formula; case; functional; largest ∠C–Co–F [°]
gaseous CoF(CO)3⁻; doublet, anion of: tricarbonylfluorocobalt; ωB97X-D3(BJ); 121